* Pb5STe4 (R-3m): r2SCAN average volume per atom 33.1 Å³ per atom
* C6H10N4O (P-1), at a pressure of 1 GPa: vdW-DF3-opt2 (remark: doubtful) harmonic mean of the directional hole effective masses 4.308 m_0
* TaNb2SiC4 (P3m1), P3m1 atomic arrangement with 30% mixed pairs: HSE06 computed band gap 0.00 eV
* Pd6CuAl2 (Fmmm): PBEsol average volume per atom 13.9 Å³ per atom
* Sc3InGa2Al4Sb10 (C2): r2SCAN me* 0.39 m_0
* VPtGa (Cmcm): HSE12s computed band gap 0.00 eV
* FeCoPI, 2D form, +1% in-plane biaxial strain: optB88-vdW (remark: doubtful) work function 3.22 eV
* V2Co3Ni3 (Pmmm): PET-OMat-S (machine-learned potential) arithmetic mean of the Voigt and Reuss shear moduli 116.0 GPa, VRH-averaged elastic modulus E 294.9 GPa, Poisson's ratio (Voigt–Reuss–Hill average) 0.271, aggregate compressional wave velocity VP 6.562 km/s, aggregate shear-wave velocity VS 3.676 km/s, Debye temperature from elastic constants 547.8 K
* Ba2BiTaO6 (R-3), at 6 GPa: PBEsol average volume per atom 14.9 Å³ per atom
* ordered YGa0.5In0.5N2 (Cmmm): HSE06 average volume per atom 13.3 Å³ per atom
* LiSbO2 (P21/m): r2SCAN+D3(BJ) me* 1.09 m_0
* ordered Cd0.4Hg0.2Zn0.4Se (R3m): r2SCAN me* 0.07 m_0
* ScCuAl4Ge2 (R-3m), +3.6% shear strain between [0001] and [11-20]: HISS computed band gap 0.00 eV
* orthorhombic-I ZrO2, -1.6% isotropic strain within the (001) plane: rigid-ion Morse (force field) energy relative to the unstrained structure 9.279 meV/atom, direction-averaged in-plane stress σip (positive for tension) -8.220 GPa
* CoInRu4 (Pm): MACE-MPA-0 (machine-learned potential) bulk modulus K 218 GPa
* stannite Cu2CdGeSe4, +2% (001) biaxial strain, out-of-plane dimension fixed: r2SCAN average distance from each atom to its closest neighbor 2.470 Å, distance from germanium to the closest atom in its first coordination shell 2.432 Å, longest Ge bond length in the first coordination shell 2.432 Å